Simulation summary

* AlN, aluminum-site iron, charge +1, spin 2, about C3v symmetry, nucleus: Al with 4 N at 1.88 to 1.94 Å, 3.06 Å from the atom with the most spin, mean of 3 alike: PBEsol on HSE06 geometries (remark: the isotropic part lacks core polarization) isotropic ²⁷Al hyperfine coupling a 2.70 MHz, axial ²⁷Al hyperfine coupling b (A∥ = a + 2b) 0.74 MHz
* alpha-Al2O3 (R-3c), hydrogen interstitial defect neighboring aluminum-site zirconium, charge -1, spin 1/2, about C1 symmetry, nucleus: Al with 6 O at 1.85 to 2.01 Å, 3.44 Å from the atom with the most spin: r²SCAN on HSE06 geometries (remark: the isotropic part lacks core polarization) isotropic ²⁷Al hyperfine coupling a 16.7 MHz, axial ²⁷Al hyperfine coupling b (A∥ = a + 2b) 0.90 MHz